Relaxed structures from a DFT study of the reaction O-H* + SnBr4 → O-SnBr3* + HBr (first ligand exchange) on α-cristobalite SiO2(101) with 4.9 single silanols per nm²

They can include metastable forms, forms that only their symmetry keeps from distorting, and reference structures, such as a clean host or a free molecule. Many lattices were held, and may come from another functional. Learned potentials proposed many of the starting structures, and made any amorphous part.

A slab (4 Br, 16 H, 64 O, 32 Si and 1 Sn atoms), relaxed in r2SCAN+rVV10 with the first 40 atoms held:
117
Lattice="12.8567 0 0 -2.0524 12.6918 0 0 0 27.5" pbc="T T F"
H 7.08 2.814 6
H 3.353 5.987 6
H -0.375 9.16 6
H 8.755 12.333 6
H 1.73 0.184 6.474
H 10.859 3.357 6.474
H 7.132 6.53 6.474
H 3.405 9.703 6.474
O 5.86 1.102 7.332
O 2.133 4.275 7.332
O 11.262 7.448 7.332
O 7.535 10.621 7.332
Si 6.589 2.542 7.355
Si 2.862 5.715 7.355
Si -0.866 8.888 7.355
Si 8.264 12.061 7.355
Si 2.254 0.295 7.843
O 9.267 0.518 7.773
Si 11.383 3.467 7.843
O 5.539 3.691 7.773
Si 7.656 6.64 7.843
O 1.812 6.864 7.773
Si 3.929 9.813 7.843
O 10.941 10.037 7.773
O 0 2.816 7.898
O 9.129 5.989 7.898
O 5.402 9.162 7.898
O 1.675 12.335 7.898
Si 5.232 0.017 8.345
O 2.383 1.84 8.29
Si 1.505 3.19 8.345
O 11.512 5.013 8.29
Si 10.634 6.363 8.345
O 7.785 8.186 8.29
Si 6.907 9.536 8.345
O 4.058 11.358 8.29
O 7.806 2.577 8.414
O 4.078 5.75 8.414
O 0.351 8.923 8.414
O 9.481 12.096 8.414
Si 5.38 4.889 8.844
Si 9.108 1.72 8.857
O 10.408 2.679 8.864
O 6.675 5.855 8.868
Si 1.655 8.065 8.856
O 2.956 9.022 8.866
Si 10.775 11.237 8.855
O -0.774 12.187 8.869
O 5.217 0.66 9.826
O 1.516 3.833 9.824
O 10.666 7.02 9.817
O 6.916 10.196 9.812
O 5.197 4.281 10.328
O 10.534 10.659 10.349
O 8.934 1.163 10.362
O 1.517 7.483 10.364
O 9.187 5.365 11.212
Si 9.981 6.775 11.249
Si 4.566 0.461 11.293
O 0.088 2.162 11.264
Si 0.852 3.591 11.271
O 5.416 8.634 11.285
Si 6.234 10.049 11.257
O 1.696 11.75 11.287
O 3.578 1.697 11.631
O -0.175 4.802 11.593
O 8.951 7.982 11.565
O 5.253 11.271 11.564
Si 9.4 1.391 11.902
Si 5.678 4.53 11.85
Si 1.918 7.737 11.916
Si 11.029 10.848 11.881
O 7.147 3.948 12.139
O 5.805 6.134 12.106
O -0.361 10.209 12.065
O 10.867 0.773 12.161
O 9.539 2.966 12.254
O 3.408 7.166 12.269
Si 4.969 7.476 12.293
O 2.015 9.305 12.257
O -1.697 12.407 12.271
O 5.741 0.486 12.392
Si 12.421 1.119 12.402
O 2.008 3.649 12.397
Si 8.695 4.33 12.368
O 11.131 6.795 12.387
O 7.413 10.016 12.358
Si 1.16 10.674 12.372
Si -0.405 5.923 12.742
Si 8.695 9.105 12.701
Si 3.346 2.819 12.785
O 4.609 3.842 12.835
O 0.868 6.924 12.833
Si 5.012 12.334 12.79
O 8.334 0.65 12.852
O 9.995 10.048 12.856
O 8.916 5.058 13.812
O 1.356 11.411 13.797
O -0.182 1.784 13.865
O 5.451 8.003 13.85
H 6.425 8.165 14.038
O 8.18 8.327 14.063
O 4.815 11.483 14.131
H 0.717 1.719 14.219
O 3.007 2.183 14.23
H 9.809 4.979 14.182
O -0.764 5.216 14.162
H 8.592 7.475 14.271
H -0.323 4.388 14.383
H 4.781 8.485 14.53
H 1.062 11.038 14.637
H 3.735 1.824 14.765
Br 6.044 1.603 15.623
Br 3.427 9.103 15.696
Sn 3.965 11.749 15.911
Br 1.687 11.853 17.015
Br 5.782 11.439 17.548

A slab (4 Br, 16 H, 64 O, 32 Si and 1 Sn atoms), relaxed in r2SCAN+rVV10 with the first 40 atoms held:
117
Lattice="12.8567 0 0 -2.0524 12.6918 0 0 0 27.5" pbc="T T F"
H 7.08 2.814 6
H 3.353 5.987 6
H -0.375 9.16 6
H 8.755 12.333 6
H 1.73 0.184 6.474
H 10.859 3.357 6.474
H 7.132 6.53 6.474
H 3.405 9.703 6.474
O 5.86 1.102 7.332
O 2.133 4.275 7.332
O 11.262 7.448 7.332
O 7.535 10.621 7.332
Si 6.589 2.542 7.355
Si 2.862 5.715 7.355
Si -0.866 8.888 7.355
Si 8.264 12.061 7.355
Si 2.254 0.295 7.843
O 9.267 0.518 7.773
Si 11.383 3.467 7.843
O 5.539 3.691 7.773
Si 7.656 6.64 7.843
O 1.812 6.864 7.773
Si 3.929 9.813 7.843
O 10.941 10.037 7.773
O 0 2.816 7.898
O 9.129 5.989 7.898
O 5.402 9.162 7.898
O 1.675 12.335 7.898
Si 5.232 0.017 8.345
O 2.383 1.84 8.29
Si 1.505 3.19 8.345
O 11.512 5.013 8.29
Si 10.634 6.363 8.345
O 7.785 8.186 8.29
Si 6.907 9.536 8.345
O 4.058 11.358 8.29
O 7.806 2.577 8.414
O 4.078 5.75 8.414
O 0.351 8.923 8.414
O 9.481 12.096 8.414
Si 9.11 1.722 8.845
O 10.408 2.68 8.864
Si 5.379 4.89 8.853
O 6.679 5.85 8.866
Si 1.651 8.064 8.854
O 2.954 9.02 8.867
Si 10.777 11.237 8.851
O -0.773 12.189 8.866
O 5.245 0.641 9.834
O 1.538 3.843 9.817
O 10.663 7.011 9.821
O 6.892 10.178 9.83
O 8.945 1.137 10.338
O 5.201 4.294 10.346
O 10.543 10.658 10.34
O 1.468 7.477 10.351
O 0.154 2.13 11.231
O 9.209 5.342 11.226
Si 4.607 0.406 11.298
Si 0.889 3.573 11.265
Si 9.998 6.756 11.263
O 5.497 8.512 11.294
Si 6.268 9.939 11.297
O 1.765 11.685 11.298
O 3.592 1.615 11.642
O -0.161 4.752 11.608
O 8.98 7.958 11.61
O 5.239 11.119 11.692
Si 9.462 1.362 11.855
Si 5.7 4.496 11.875
Si 1.942 7.669 11.889
Si 11.084 10.832 11.857
O -0.306 10.179 11.988
O 10.928 0.74 12.095
O 7.174 3.888 12.116
O 3.418 7.052 12.127
O 9.582 2.929 12.223
O 5.819 6.068 12.229
O 2.066 9.228 12.283
O -1.618 12.39 12.254
O 5.793 0.452 12.399
Si 12.478 1.09 12.364
O 2.057 3.628 12.381
Si 8.718 4.285 12.359
O 11.161 6.762 12.388
Si 4.963 7.424 12.366
O 7.461 9.968 12.386
Si 1.21 10.598 12.369
Si -0.384 5.885 12.748
O 8.41 0.592 12.8
Si 3.364 2.758 12.771
O 4.657 3.73 12.845
O 0.899 6.867 12.833
Si 8.764 9.087 12.754
O 10.056 10.056 12.842
Si 5.073 12.305 12.784
O -0.161 1.771 13.828
O 8.936 4.954 13.831
O 1.339 11.271 13.837
O 5.153 8.029 13.88
H 0.742 1.725 14.178
O 2.971 2.105 14.206
H 9.847 4.93 14.162
O -0.754 5.177 14.168
H 6.06 8.202 14.18
O 8.38 8.379 14.171
O 4.897 11.683 14.268
H -0.346 4.326 14.364
H 8.773 7.52 14.365
H 1.724 10.721 14.537
H 3.513 1.401 14.586
H 3.967 8.618 14.913
Br 7.751 2.192 15.742
Br 2.958 9.053 15.889
Sn 4.834 12.601 15.987
Br 4.551 0.152 16.732
Br 6.157 11.261 17.533

A slab (4 Br, 16 H, 64 O, 32 Si and 1 Sn atoms), relaxed in r2SCAN+rVV10 with the first 40 atoms held:
117
Lattice="12.8567 0 0 -2.0524 12.6918 0 0 0 27.5" pbc="T T F"
H 7.08 2.814 6
H 3.353 5.987 6
H -0.375 9.16 6
H 8.755 12.333 6
H 1.73 0.184 6.474
H 10.859 3.357 6.474
H 7.132 6.53 6.474
H 3.405 9.703 6.474
O 5.86 1.102 7.332
O 2.133 4.275 7.332
O 11.262 7.448 7.332
O 7.535 10.621 7.332
Si 6.589 2.542 7.355
Si 2.862 5.715 7.355
Si -0.866 8.888 7.355
Si 8.264 12.061 7.355
Si 2.254 0.295 7.843
O 9.267 0.518 7.773
Si 11.383 3.467 7.843
O 5.539 3.691 7.773
Si 7.656 6.64 7.843
O 1.812 6.864 7.773
Si 3.929 9.813 7.843
O 10.941 10.037 7.773
O 0 2.816 7.898
O 9.129 5.989 7.898
O 5.402 9.162 7.898
O 1.675 12.335 7.898
Si 5.232 0.017 8.345
O 2.383 1.84 8.29
Si 1.505 3.19 8.345
O 11.512 5.013 8.29
Si 10.634 6.363 8.345
O 7.785 8.186 8.29
Si 6.907 9.536 8.345
O 4.058 11.358 8.29
O 7.806 2.577 8.414
O 4.078 5.75 8.414
O 0.351 8.923 8.414
O 9.481 12.096 8.414
Si 5.379 4.89 8.844
Si 9.108 1.72 8.857
O 10.408 2.679 8.863
O 6.676 5.855 8.867
Si 1.655 8.065 8.856
O 2.956 9.022 8.866
Si 10.775 11.236 8.855
O -0.774 12.187 8.868
O 5.217 0.66 9.826
O 1.518 3.832 9.824
O 10.664 7.022 9.815
O 6.917 10.193 9.813
O 5.193 4.287 10.329
O 10.535 10.656 10.347
O 8.934 1.162 10.361
O 1.519 7.482 10.363
O 9.188 5.365 11.211
Si 9.98 6.776 11.249
Si 4.567 0.463 11.293
O 0.09 2.162 11.262
Si 0.854 3.591 11.272
O 5.415 8.634 11.287
Si 6.234 10.048 11.257
O 1.694 11.752 11.289
O 3.582 1.701 11.631
O -0.172 4.802 11.592
O 8.948 7.981 11.565
O 5.253 11.27 11.562
Si 9.402 1.39 11.9
Si 5.678 4.534 11.85
Si 1.919 7.738 11.915
Si 11.03 10.846 11.879
O 7.145 3.946 12.131
O 5.807 6.137 12.112
O -0.36 10.206 12.063
O 10.869 0.774 12.158
O 9.537 2.965 12.252
O 3.407 7.165 12.27
Si 4.968 7.478 12.297
O 2.017 9.306 12.253
O -1.696 12.405 12.268
O 5.743 0.484 12.391
Si 12.424 1.118 12.4
O 2.009 3.647 12.399
Si 8.692 4.329 12.366
O 11.132 6.797 12.383
O 7.411 10.015 12.361
Si 1.16 10.673 12.37
Si -0.405 5.925 12.741
Si 8.694 9.103 12.702
O 8.338 0.646 12.849
Si 3.349 2.821 12.786
O 4.609 3.847 12.836
O 0.867 6.927 12.832
Si 5.014 12.332 12.788
O 9.995 10.047 12.854
O 8.904 5.055 13.811
O 1.353 11.406 13.798
O -0.179 1.782 13.863
O 5.443 8.009 13.855
H 6.416 8.169 14.044
O 8.18 8.328 14.066
O 4.818 11.481 14.128
H 0.717 1.709 14.224
O 3.016 2.184 14.233
H 9.789 4.97 14.196
O -0.767 5.22 14.16
H 8.592 7.479 14.28
H -0.324 4.395 14.389
H 4.774 8.494 14.535
H 1.07 11.021 14.636
H 3.749 1.83 14.764
Br 6.084 1.622 15.597
Br 3.434 9.122 15.715
Sn 3.979 11.77 15.91
Br 1.701 11.901 17.005
Br 5.779 11.467 17.568

A slab (4 Br, 16 H, 64 O, 32 Si and 1 Sn atoms), relaxed in r2SCAN+rVV10 with the first 40 atoms held:
117
Lattice="12.8567 0 0 -2.0524 12.6918 0 0 0 27.5" pbc="T T F"
H 7.08 2.814 6
H 3.353 5.987 6
H -0.375 9.16 6
H 8.755 12.333 6
H 1.73 0.184 6.474
H 10.859 3.357 6.474
H 7.132 6.53 6.474
H 3.405 9.703 6.474
O 5.86 1.102 7.332
O 2.133 4.275 7.332
O 11.262 7.448 7.332
O 7.535 10.621 7.332
Si 6.589 2.542 7.355
Si 2.862 5.715 7.355
Si -0.866 8.888 7.355
Si 8.264 12.061 7.355
Si 2.254 0.295 7.843
O 9.267 0.518 7.773
Si 11.383 3.467 7.843
O 5.539 3.691 7.773
Si 7.656 6.64 7.843
O 1.812 6.864 7.773
Si 3.929 9.813 7.843
O 10.941 10.037 7.773
O 0 2.816 7.898
O 9.129 5.989 7.898
O 5.402 9.162 7.898
O 1.675 12.335 7.898
Si 5.232 0.017 8.345
O 2.383 1.84 8.29
Si 1.505 3.19 8.345
O 11.512 5.013 8.29
Si 10.634 6.363 8.345
O 7.785 8.186 8.29
Si 6.907 9.536 8.345
O 4.058 11.358 8.29
O 7.806 2.577 8.414
O 4.078 5.75 8.414
O 0.351 8.923 8.414
O 9.481 12.096 8.414
Si 1.644 8.065 8.847
Si 10.778 11.238 8.848
Si 9.104 1.715 8.864
O 10.408 2.672 8.866
Si 5.38 4.898 8.86
O 6.684 5.849 8.866
O 2.957 9.011 8.87
O -0.773 12.19 8.866
O 5.231 0.636 9.837
O 1.533 3.816 9.831
O 10.651 6.989 9.829
O 7.018 10.169 9.818
O 1.396 7.482 10.333
O 10.552 10.651 10.332
O 8.902 1.147 10.366
O 5.183 4.421 10.397
O 5.502 8.482 11.142
O 0.091 2.113 11.227
O 9.274 5.245 11.243
Si 6.327 9.893 11.231
Si 4.599 0.372 11.301
Si 0.869 3.533 11.272
Si 10 6.696 11.273
O 1.71 11.672 11.256
O 5.269 11.062 11.524
O -0.157 4.734 11.617
O 8.945 7.867 11.624
O 3.646 1.613 11.693
Si 9.365 1.285 11.92
Si 5.645 4.595 11.943
Si 1.865 7.682 11.864
Si 11.032 10.827 11.866
O 3.36 7.07 12.031
O 10.866 0.728 12.118
O -0.36 10.173 12.061
O 7.12 4.011 12.164
Si 4.876 7.51 12.246
O 2.017 9.237 12.262
O -1.677 12.384 12.269
O 5.783 0.287 12.391
Si 12.415 1.083 12.373
O 9.413 2.838 12.367
O 2.02 3.546 12.403
Si 8.687 4.275 12.416
O 5.721 6.165 12.419
O 11.168 6.742 12.389
O 7.403 9.815 12.424
Si 1.164 10.613 12.354
O 8.37 0.396 12.839
Si 3.367 2.749 12.819
Si -0.391 5.857 12.763
O 0.883 6.859 12.841
Si 8.761 8.99 12.789
O 9.982 10.049 12.807
Si 5.034 12.101 12.755
O 4.602 3.797 12.872
O 4.958 8.475 13.671
H 5.002 9.513 13.677
O -0.215 1.775 13.83
O 8.91 5.018 13.848
O 1.391 11.351 13.781
O 4.773 11.101 14.027
H 0.665 1.678 14.221
H 9.803 4.982 14.221
O -0.744 5.15 14.182
O 8.609 8.3 14.236
O 3.026 2.122 14.269
H 8.579 7.337 14.283
H -0.362 4.283 14.365
H 4.282 8.343 14.449
H 0.979 11.033 14.593
H 3.735 1.704 14.779
Br 6.251 1.305 15.441
Br 3.006 8.954 15.817
Sn 3.874 11.495 15.851
Br 1.652 11.974 16.978
Br 5.697 11.062 17.449

A slab (4 Br, 16 H, 64 O, 32 Si and 1 Sn atoms), relaxed in r2SCAN+rVV10 with the first 40 atoms held:
117
Lattice="12.8567 0 0 -2.0524 12.6918 0 0 0 27.5" pbc="T T F"
H 7.08 2.814 6
H 3.353 5.987 6
H -0.375 9.16 6
H 8.755 12.333 6
H 1.73 0.184 6.474
H 10.859 3.357 6.474
H 7.132 6.53 6.474
H 3.405 9.703 6.474
O 5.86 1.102 7.332
O 2.133 4.275 7.332
O 11.262 7.448 7.332
O 7.535 10.621 7.332
Si 6.589 2.542 7.355
Si 2.862 5.715 7.355
Si -0.866 8.888 7.355
Si 8.264 12.061 7.355
Si 2.254 0.295 7.843
O 9.267 0.518 7.773
Si 11.383 3.467 7.843
O 5.539 3.691 7.773
Si 7.656 6.64 7.843
O 1.812 6.864 7.773
Si 3.929 9.813 7.843
O 10.941 10.037 7.773
O 0 2.816 7.898
O 9.129 5.989 7.898
O 5.402 9.162 7.898
O 1.675 12.335 7.898
Si 5.232 0.017 8.345
O 2.383 1.84 8.29
Si 1.505 3.19 8.345
O 11.512 5.013 8.29
Si 10.634 6.363 8.345
O 7.785 8.186 8.29
Si 6.907 9.536 8.345
O 4.058 11.358 8.29
O 7.806 2.577 8.414
O 4.078 5.75 8.414
O 0.351 8.923 8.414
O 9.481 12.096 8.414
Si 10.778 11.238 8.848
Si 9.108 1.72 8.854
O 10.409 2.675 8.866
Si 5.378 4.894 8.858
O 6.683 5.846 8.866
Si 1.646 8.064 8.85
O 2.954 9.016 8.869
O -0.772 12.19 8.866
O 5.234 0.636 9.84
O 1.544 3.838 9.818
O 10.657 6.995 9.828
O 6.965 10.169 9.828
O 1.413 7.488 10.341
O 10.552 10.651 10.331
O 8.929 1.144 10.356
O 5.182 4.353 10.371
O 0.155 2.104 11.208
O 5.563 8.421 11.179
Si 4.616 0.359 11.305
Si 0.897 3.542 11.261
O 9.278 5.273 11.251
Si 10.026 6.713 11.283
Si 6.341 9.84 11.272
O 1.783 11.633 11.282
O -0.152 4.714 11.621
O 5.278 11.004 11.646
O 3.626 1.559 11.72
O 8.987 7.89 11.65
Si 11.082 10.822 11.849
Si 9.45 1.318 11.882
Si 5.681 4.523 11.906
Si 1.929 7.643 11.866
O 3.414 7.02 11.998
O -0.314 10.149 11.996
O 10.933 0.725 12.086
O 7.159 3.909 12.091
O -1.605 12.379 12.246
O 9.514 2.867 12.32
Si 4.935 7.451 12.313
O 2.052 9.194 12.308
O 5.829 0.323 12.378
Si 12.485 1.074 12.353
O 2.066 3.573 12.373
Si 8.702 4.262 12.388
O 5.774 6.074 12.366
O 11.207 6.741 12.385
O 7.474 9.853 12.416
Si 1.202 10.57 12.356
Si 5.106 12.189 12.721
O 8.438 0.458 12.817
Si 3.376 2.735 12.813
Si -0.361 5.847 12.764
O 0.934 6.82 12.839
Si 8.817 9.023 12.806
O 10.052 10.066 12.827
O 4.661 3.715 12.862
O 5.084 8.334 13.681
O -0.156 1.765 13.812
O 8.85 4.961 13.849
O 1.358 11.312 13.795
H 4.955 10.406 14.086
H 0.733 1.697 14.191
H 9.742 4.999 14.223
O -0.719 5.148 14.187
O 4.877 11.38 14.183
O 2.967 2.147 14.266
H 8.408 7.449 14.333
O 8.71 8.361 14.272
H -0.356 4.271 14.361
H 4.584 8.101 14.473
H 1.117 10.828 14.593
H 3.633 1.715 14.816
Br 6.292 1.563 15.327
Br 3.106 9.463 16.015
Sn 3.839 11.911 16.158
Br 1.618 12.542 17.151
Br 5.716 11.636 17.719

A slab (4 Br, 16 H, 64 O, 32 Si and 1 Sn atoms), relaxed in r2SCAN+rVV10 with the first 40 atoms held:
117
Lattice="12.8567 0 0 -2.0524 12.6918 0 0 0 27.5" pbc="T T F"
H 7.08 2.814 6
H 3.353 5.987 6
H -0.375 9.16 6
H 8.755 12.333 6
H 1.73 0.184 6.474
H 10.859 3.357 6.474
H 7.132 6.53 6.474
H 3.405 9.703 6.474
O 5.86 1.102 7.332
O 2.133 4.275 7.332
O 11.262 7.448 7.332
O 7.535 10.621 7.332
Si 6.589 2.542 7.355
Si 2.862 5.715 7.355
Si -0.866 8.888 7.355
Si 8.264 12.061 7.355
Si 2.254 0.295 7.843
O 9.267 0.518 7.773
Si 11.383 3.467 7.843
O 5.539 3.691 7.773
Si 7.656 6.64 7.843
O 1.812 6.864 7.773
Si 3.929 9.813 7.843
O 10.941 10.037 7.773
O 0 2.816 7.898
O 9.129 5.989 7.898
O 5.402 9.162 7.898
O 1.675 12.335 7.898
Si 5.232 0.017 8.345
O 2.383 1.84 8.29
Si 1.505 3.19 8.345
O 11.512 5.013 8.29
Si 10.634 6.363 8.345
O 7.785 8.186 8.29
Si 6.907 9.536 8.345
O 4.058 11.358 8.29
O 7.806 2.577 8.414
O 4.078 5.75 8.414
O 0.351 8.923 8.414
O 9.481 12.096 8.414
Si 9.107 1.719 8.855
O 10.409 2.676 8.866
Si 5.379 4.895 8.856
O 6.683 5.848 8.865
Si 1.65 8.067 8.854
O 2.955 9.02 8.867
Si 10.776 11.237 8.852
O -0.774 12.189 8.867
O 5.23 0.632 9.839
O 1.527 3.826 9.826
O 10.662 7.005 9.823
O 6.954 10.186 9.815
O 10.539 10.655 10.339
O 8.926 1.149 10.358
O 5.191 4.348 10.367
O 1.451 7.507 10.358
O 0.101 2.137 11.247
O 9.224 5.316 11.227
O 5.478 8.494 11.177
Si 6.267 9.909 11.239
Si 4.572 0.396 11.293
Si 0.862 3.568 11.27
Si 9.992 6.744 11.261
O 1.694 11.695 11.289
O 3.598 1.634 11.645
O -0.169 4.767 11.602
O 8.957 7.937 11.597
O 5.23 11.107 11.557
Si 9.406 1.348 11.896
Si 5.667 4.557 11.904
Si 1.921 7.701 11.898
Si 11.038 10.833 11.869
O -0.354 10.185 12.041
O 10.878 0.746 12.148
O 7.139 3.946 12.145
O 3.404 7.106 12.119
O 9.497 2.908 12.297
O 5.78 6.121 12.308
O 2.028 9.26 12.319
O -1.671 12.394 12.261
O 5.759 0.38 12.395
Si 12.434 1.097 12.387
O 2.024 3.61 12.394
Si 8.69 4.303 12.384
O 11.151 6.77 12.389
Si 4.946 7.5 12.352
O 7.405 9.922 12.384
Si 1.161 10.625 12.39
Si -0.392 5.895 12.747
Si 8.725 9.056 12.75
Si 5.041 12.228 12.706
O 8.354 0.532 12.824
Si 3.351 2.77 12.777
O 0.886 6.885 12.836
O 9.993 10.057 12.834
O 4.621 3.77 12.853
O -0.18 1.775 13.847
O 8.921 5.018 13.831
O 5.149 8.287 13.774
O 1.302 11.336 13.839
H 4.868 10.418 14.026
O 4.832 11.39 14.116
H 0.721 1.71 14.198
O 2.986 2.104 14.213
H 9.82 4.959 14.187
O -0.753 5.182 14.166
H 6.034 8.233 14.166
O 8.374 8.326 14.161
H 8.701 7.426 14.291
H -0.348 4.328 14.357
H 3.593 1.453 14.586
H 1.742 10.869 14.563
Br 6.209 1.419 15.648
Br 7.219 11.192 16.183
Br 3.174 10.107 16.475
Sn 4.892 11.918 16.548
Br 4.894 12.404 18.983

A slab (4 Br, 16 H, 64 O, 32 Si and 1 Sn atoms), relaxed in r2SCAN+rVV10 with the first 40 atoms held:
117
Lattice="12.8567 0 0 -2.0524 12.6918 0 0 0 27.5" pbc="T T F"
H 7.08 2.814 6
H 3.353 5.987 6
H -0.375 9.16 6
H 8.755 12.333 6
H 1.73 0.184 6.474
H 10.859 3.357 6.474
H 7.132 6.53 6.474
H 3.405 9.703 6.474
O 5.86 1.102 7.332
O 2.133 4.275 7.332
O 11.262 7.448 7.332
O 7.535 10.621 7.332
Si 6.589 2.542 7.355
Si 2.862 5.715 7.355
Si -0.866 8.888 7.355
Si 8.264 12.061 7.355
Si 2.254 0.295 7.843
O 9.267 0.518 7.773
Si 11.383 3.467 7.843
O 5.539 3.691 7.773
Si 7.656 6.64 7.843
O 1.812 6.864 7.773
Si 3.929 9.813 7.843
O 10.941 10.037 7.773
O 0 2.816 7.898
O 9.129 5.989 7.898
O 5.402 9.162 7.898
O 1.675 12.335 7.898
Si 5.232 0.017 8.345
O 2.383 1.84 8.29
Si 1.505 3.19 8.345
O 11.512 5.013 8.29
Si 10.634 6.363 8.345
O 7.785 8.186 8.29
Si 6.907 9.536 8.345
O 4.058 11.358 8.29
O 7.806 2.577 8.414
O 4.078 5.75 8.414
O 0.351 8.923 8.414
O 9.481 12.096 8.414
Si 10.778 11.238 8.849
Si 9.107 1.72 8.855
O 10.409 2.675 8.866
Si 5.378 4.895 8.858
O 6.683 5.847 8.866
Si 1.646 8.066 8.85
O 2.956 9.014 8.869
O -0.773 12.19 8.866
O 5.245 0.629 9.84
O 1.544 3.834 9.821
O 10.659 7.004 9.824
O 6.971 10.153 9.831
O 1.4 7.499 10.343
O 10.551 10.661 10.337
O 8.924 1.153 10.36
O 5.181 4.364 10.376
O 0.126 2.12 11.212
O 9.239 5.304 11.229
O 5.508 8.468 11.224
Si 4.608 0.36 11.298
Si 0.883 3.551 11.26
Si 10.005 6.734 11.27
Si 6.32 9.873 11.272
O 1.758 11.643 11.278
O -0.159 4.734 11.605
O 8.975 7.921 11.629
O 5.284 11.078 11.58
O 3.612 1.574 11.668
Si 9.422 1.346 11.893
Si 5.66 4.54 11.917
Si 1.904 7.656 11.871
Si 11.069 10.841 11.859
O 3.384 7.02 12.004
O -0.324 10.182 12.013
O 10.901 0.747 12.116
O 7.14 3.942 12.124
O 9.502 2.903 12.308
Si 4.896 7.467 12.337
O 2.039 9.204 12.323
O -1.633 12.401 12.255
O 5.799 0.348 12.396
Si 12.456 1.094 12.362
O 2.045 3.577 12.384
Si 8.689 4.297 12.382
O 5.74 6.092 12.384
O 11.176 6.744 12.384
O 7.446 9.874 12.424
Si 1.196 10.586 12.377
Si 5.085 12.207 12.715
O 8.389 0.521 12.834
Si 3.359 2.724 12.783
Si -0.384 5.856 12.754
O 0.901 6.84 12.842
Si 8.794 9.041 12.797
O 10.028 10.084 12.829
O 4.635 3.716 12.86
O 5.01 8.335 13.722
O -0.173 1.797 13.815
O 8.879 5.015 13.833
O 1.343 11.302 13.824
H 4.973 10.389 14.01
O 4.889 11.357 14.125
H 0.723 1.727 14.178
O 2.976 2.07 14.22
H 9.778 5.017 14.194
O -0.739 5.133 14.168
O 8.669 8.347 14.248
H -0.41 4.235 14.302
H 8.515 7.396 14.278
H 3.549 1.381 14.578
H 4.704 7.961 14.554
H 1.739 10.807 14.554
Br 6.141 1.313 15.674
Br 7.197 11.12 16.294
Br 3.208 9.898 16.364
Sn 4.847 11.801 16.529
Br 4.656 12.219 18.972

A slab (4 Br, 16 H, 64 O, 32 Si and 1 Sn atoms), relaxed in r2SCAN+rVV10 with the first 40 atoms held:
117
Lattice="12.8567 0 0 -2.0524 12.6918 0 0 0 27.5" pbc="T T F"
H 7.08 2.814 6
H 3.353 5.987 6
H -0.375 9.16 6
H 8.755 12.333 6
H 1.73 0.184 6.474
H 10.859 3.357 6.474
H 7.132 6.53 6.474
H 3.405 9.703 6.474
O 5.86 1.102 7.332
O 2.133 4.275 7.332
O 11.262 7.448 7.332
O 7.535 10.621 7.332
Si 6.589 2.542 7.355
Si 2.862 5.715 7.355
Si -0.866 8.888 7.355
Si 8.264 12.061 7.355
Si 2.254 0.295 7.843
O 9.267 0.518 7.773
Si 11.383 3.467 7.843
O 5.539 3.691 7.773
Si 7.656 6.64 7.843
O 1.812 6.864 7.773
Si 3.929 9.813 7.843
O 10.941 10.037 7.773
O 0 2.816 7.898
O 9.129 5.989 7.898
O 5.402 9.162 7.898
O 1.675 12.335 7.898
Si 5.232 0.017 8.345
O 2.383 1.84 8.29
Si 1.505 3.19 8.345
O 11.512 5.013 8.29
Si 10.634 6.363 8.345
O 7.785 8.186 8.29
Si 6.907 9.536 8.345
O 4.058 11.358 8.29
O 7.806 2.577 8.414
O 4.078 5.75 8.414
O 0.351 8.923 8.414
O 9.481 12.096 8.414
Si 9.108 1.72 8.854
O 10.409 2.676 8.866
Si 5.379 4.894 8.857
O 6.683 5.847 8.865
Si 1.65 8.067 8.854
O 2.955 9.02 8.866
Si 10.776 11.237 8.852
O -0.774 12.189 8.867
O 5.231 0.632 9.839
O 1.526 3.824 9.827
O 10.662 7.005 9.823
O 6.953 10.185 9.816
O 10.538 10.657 10.34
O 8.925 1.151 10.358
O 5.194 4.347 10.369
O 1.451 7.505 10.358
O 9.223 5.315 11.225
O 5.477 8.492 11.177
Si 6.267 9.907 11.24
Si 4.571 0.396 11.293
O 0.098 2.138 11.251
Si 0.863 3.566 11.271
Si 9.991 6.743 11.261
O 1.691 11.695 11.286
O 3.6 1.634 11.646
O -0.167 4.766 11.606
O 8.957 7.936 11.598
O 5.231 11.105 11.561
Si 9.405 1.349 11.895
Si 5.669 4.556 11.907
Si 1.921 7.701 11.896
Si 11.036 10.833 11.87
O -0.356 10.184 12.042
O 10.876 0.745 12.146
O 3.403 7.105 12.122
O 7.14 3.947 12.153
O 9.499 2.908 12.298
O 5.779 6.12 12.31
O 2.028 9.261 12.314
O -1.673 12.393 12.266
O 5.757 0.376 12.397
Si 12.431 1.096 12.389
O 2.024 3.607 12.397
Si 8.693 4.304 12.385
O 11.15 6.767 12.39
Si 4.945 7.5 12.352
O 7.404 9.92 12.385
Si 1.16 10.625 12.387
Si -0.391 5.895 12.749
Si 5.041 12.228 12.709
O 8.352 0.535 12.823
Si 3.352 2.768 12.78
O 0.885 6.886 12.837
Si 8.724 9.055 12.751
O 9.991 10.056 12.835
O 4.622 3.768 12.855
O 8.933 5.022 13.83
O 5.149 8.287 13.773
O 1.304 11.338 13.835
O -0.187 1.772 13.851
H 4.868 10.422 14.034
O 4.842 11.394 14.122
H 0.714 1.71 14.199
O 2.985 2.102 14.215
H 9.839 4.973 14.171
O -0.75 5.184 14.169
H 6.034 8.231 14.166
O 8.372 8.325 14.161
H 8.701 7.426 14.292
H -0.346 4.328 14.357
H 3.598 1.464 14.6
H 1.723 10.864 14.566
Br 6.202 1.429 15.64
Br 7.196 11.209 16.236
Br 3.167 10.091 16.463
Sn 4.86 11.924 16.553
Br 4.798 12.423 18.986
